DFT results

1. amorphous SiO2 with 4.1 OH/nm², band of the O-H stretch of hydrogen-bonded OH bonded to Hf and Si (one mode per cell) at the reacting site before the step O-H* + O-HfI3* → (O)2HfI2* + HI (earlier: HfI4 binds at O-H and loses I as HI), in-plane cell area of 1.5 nm²: GGA-PBEsol (remark: one small patch, and a learned potential made the glass) mean length of the bonds involved in the stretch 0.996 angstrom